crystal	space group	system	functional	remark	result	observed
InNaO	P4/mmm	+2.4% isotropic strain within the (001) plane	DFT (r2SCAN)	-	density of states within about 0.2 eV of the Fermi energy 0.205 states/eV per atom; mean Fermi speed 5.874 10⁵ m/s	-
Co2IrSi6	P-3m1	-	LAK	-	density of states within about 0.2 eV of the Fermi energy 0.285 states/eV per atom	-
CuO	-	sheet, +2.4% uniaxial strain in its plane, at right angles to a shortest lattice vector, other dimensions held	revPBE	-	density of states within about 0.2 eV of the Fermi energy 0.445 states/eV per atom	-
TaNbVN3	P3m1	-	PW91	-	density of states within about 0.2 eV of the Fermi energy 0.114 states/eV per atom	-
Cu3Ni3Sb2	P-4m2	-	DFT (PBE)	-	density of states within about 0.2 eV of the Fermi energy 0.514 states/eV per atom	-
Ni2RuSi6	P-3m1	+2.4% isotropic strain within the (0001) plane	BLYP	-	density of states within about 0.2 eV of the Fermi energy 0.285 states/eV per atom	-
CsCl-type AgLi	Pm-3m	+2% [110] uniaxial strain	DFT (PBEsol)	-	density of states within about 0.2 eV of the Fermi energy 0.296 states/eV per atom; E_strained − E_unstrained 1.020 meV/atom; σ (uniaxial, tension positive) 0.946 GPa	-
AlI2Pb2Pd3	Imm2	-	r2SCAN+rVV10	doubtful: the k-mesh, or the interpolation on it, may be too coarse	density of states within about 0.2 eV of the Fermi energy 0.319 states/eV per atom	-
Hf2N4TiV	Cmmm	+1% isotropic strain within the (001) plane	SCAN	doubtful	density of states within about 0.2 eV of the Fermi energy 0.281 states/eV per atom; spin polarization near the Fermi level -46.32 %; maximum site-projected spin moment 2.124 Bohr magnetons; E_strained − E_unstrained 3.784 meV/atom; mean in-plane stress σ_∥ (positive = tensile) 5.745 GPa	-
NiRu	P3m1	-	revPBE	-	density of states within about 0.2 eV of the Fermi energy 1.316 states/eV per atom	-
ZrNi4Zn	F-43m	+1.6% biaxial strain in the (110) plane	DFT (PBEsol)	-	density of states within about 0.2 eV of the Fermi energy 0.629 states/eV per atom; E_strained − E_unstrained 6.011 meV/atom; mean in-plane stress σ_∥ (positive = tensile) 4.820 GPa	-
W2Zr	Fd-3m	-1.2% isotropic strain within the (001) plane	PW91	-	density of states within about 0.2 eV of the Fermi energy 0.473 states/eV per atom; E_strained − E_unstrained 5.365 meV/atom; mean in-plane stress σ_∥ (positive = tensile) -3.909 GPa	-
CN3Nb2Sc2	R-3m	-1% isotropic strain within the (0001) plane	DFT (PBEsol)	-	density of states within about 0.2 eV of the Fermi energy 0.333 states/eV per atom; E_strained − E_unstrained 3.816 meV/atom; mean in-plane stress σ_∥ (positive = tensile) -5.192 GPa	-
AuZn2	I4/mmm	+2.25% [110] uniaxial strain	DFT (PBE)	-	density of states within about 0.2 eV of the Fermi energy 0.268 states/eV per atom; mean Fermi speed 11.92 10⁵ m/s	-
HfNbC2	P4/mmm	-	DFT (r2SCAN)	-	density of states within about 0.2 eV of the Fermi energy 0.281 states/eV per atom; mean Fermi speed 7.560 10⁵ m/s; G_Hill 206.7 GPa; Young's modulus (Voigt–Reuss–Hill average) 498.6 GPa; second-order elastic constant C11 550.5 GPa; second-order elastic constant C12 171.1 GPa	-
Ba2BiO6Pb	C2/m	-	DFT (r2SCAN)	-	density of states within about 0.2 eV of the Fermi energy 0.093 states/eV per atom	-
BiGa4Sb3	P-43m	+2.4% equibiaxial strain in (001), other strain components zero	DFT (PBE)	-	density of states within about 0.2 eV of the Fermi energy 0.037 states/eV per atom; E_strained − E_unstrained 9.578 meV/atom; mean in-plane stress σ_∥ (positive = tensile) 2.069 GPa	-
GaGe2SbTe5	P3m1	+1% isotropic strain within the (0001) plane	TPSS	doubtful	density of states within about 0.2 eV of the Fermi energy 0.242 states/eV per atom	-
Ti2InN	P63/mmc	-2.25% uniaxial strain along [11-20], other dimensions held	DFT (PBEsol)	-	density of states within about 0.2 eV of the Fermi energy 0.503 states/eV per atom; E_strained − E_unstrained 6.308 meV/atom; σ (uniaxial, tension positive) -6.566 GPa	-
A7 Sb	-	-	PBE+D3(BJ)	doubtful	density of states within about 0.2 eV of the Fermi energy 0.075 states/eV per atom	-
Co3Fe4Ni	P4/mmm	-	DFT (PBE)	-	density of states within about 0.2 eV of the Fermi energy 1.021 states/eV per atom; spin polarization near the Fermi level -70.03 %; maximum site-projected spin moment 2.777 Bohr magnetons	-
MgO2Pt	R-3m	+3% [11-20] uniaxial strain	DFT (PBE)	-	density of states within about 0.2 eV of the Fermi energy 0.845 states/eV per atom; mean Fermi speed 2.470 10⁵ m/s; E_strained − E_unstrained 3.131 meV/atom; σ (uniaxial, tension positive) 2.897 GPa	-
Cu2S	I41/amd	+2.25% equibiaxial strain in (001), other strain components zero	DFT (PBEsol)	-	density of states within about 0.2 eV of the Fermi energy 0.063 states/eV per atom; mean in-plane stress σ_∥ (positive = tensile) 4.104 GPa	-
CePtIn	P-62m	-	RPBE+SOC	-	density of states within about 0.2 eV of the Fermi energy 1.655 states/eV per atom	-
GeSn	I-4m2	-	DFT (PBEsol)	-	density of states within about 0.2 eV of the Fermi energy 0.430 states/eV per atom; mean Fermi speed 12.36 10⁵ m/s	-
Ni3Ru4	I4/mmm	-	SCAN	-	density of states within about 0.2 eV of the Fermi energy 1.242 states/eV per atom	-
PtPdNi2	I4/mmm	on the lattice of CoPdNi2	SCAN	-	density of states within about 0.2 eV of the Fermi energy 1.033 states/eV per atom; mean Fermi speed 3.453 10⁵ m/s; spin polarization near the Fermi level -65.38 %; maximum site-projected spin moment 0.890 Bohr magnetons	-
rock-salt NbC	Fm-3m	-	AM05	-	density of states within about 0.2 eV of the Fermi energy 0.366 states/eV per atom; mean Fermi speed 8.076 10⁵ m/s; G_Hill 208.4 GPa; Young's modulus (Voigt–Reuss–Hill average) 514.5 GPa; second-order elastic constant C11 708.5 GPa; second-order elastic constant C12 130.0 GPa	shear modulus = 182 GPa, Young's modulus = 580 GPa, C11 = 620 GPa (rock salt, single crystal), C12 = 200 GPa (rock salt, single crystal)
α-Al3Y	-	-2.4% isotropic strain within the (0001) plane	DFT (r2SCAN)	-	density of states within about 0.2 eV of the Fermi energy 0.360 states/eV per atom; mean in-plane stress σ_∥ (positive = tensile) -4.181 GPa	-
Sb2SrV	I4/mmm	+1% equibiaxial strain in (110), other strain components zero	DFT (PBEsol)	-	density of states within about 0.2 eV of the Fermi energy 0.669 states/eV per atom; maximum site-projected spin moment 1.344 Bohr magnetons; E_strained − E_unstrained 1.710 meV/atom; mean in-plane stress σ_∥ (positive = tensile) 1.080 GPa	-
Al4Cu	Ccce	-	DFT (r2SCAN)	-	density of states within about 0.2 eV of the Fermi energy 0.303 states/eV per atom	-
Hf2SSe2Te	P3m1	-	SCAN	-	density of states within about 0.2 eV of the Fermi energy 0.172 states/eV per atom	-